PBEsol on HSE06 geometries gives a B-on-N antisite defect (BN) in c-boron nitride (charge +3, spin 1/2, about C1 symmetry, nucleus: B with 2 N at 1.58 to 1.70 Å and 3 B at 1.67 to 1.87 Å, part of the defect and with the most spin) (remark: this charge is never the stable one) an isotropic hyperfine parameter a for ¹¹B of 26.4 MHz, an axial part b of the boron-11 hyperfine tensor (where A∥ = a + 2b) of 29.5 MHz, a ¹¹B quadrupolar coupling constant CQ of 2.13 MHz and a Voronoi spin population of the atom of 0.302 electrons.